First-principles data

- Hf4GaS8 [R-3m, no. 166]: r2SCAN meta-GGA V/N 24.4 Å³/atom
- Al8O7Cl8 [P-1, no. 2]: r2SCAN+rVV10 V/N 15.3 Å³/atom
- AlSc12Se16 [P2/m, no. 10]: r2SCAN meta-GGA V/N 22.2 Å³/atom
- TaNb2O4(PO4)2F [P21/c]: r2SCAN+rVV10 V/N 14.3 Å³/atom